DFT results

- La at Hf's lattice site in an m-HfO2(010) stack between Mo(110) electrodes, in monoclinic HfO2, 8.0 Å from the outermost electrode layer at interface 1, site with 7 O nearest neighbours, areal density 9.4×10¹³ cm⁻²: DFT (r2SCAN) (remark: one site in one model; not checked against measurements) E_form at the electrode EF vs. dhcp La and hcp Hf 0.94 eV
- Ti site occupied by Si in a stack of amorphous Al2O3 between two TiN(001) contacts with an extra 5.2 O per nm², 1.0 Å from the outermost atomic plane of the electrode at interface 1, coordinated by 5 N and 1 O, 8.6×10¹³ cm⁻²: DFT (r2SCAN) (remark: one site in one model; the defect moves or rebonds away from this site; not checked against measurements) defect formation energy (DFE) at the electrode EF for Si and Ti(hcp) reservoirs 3.12 eV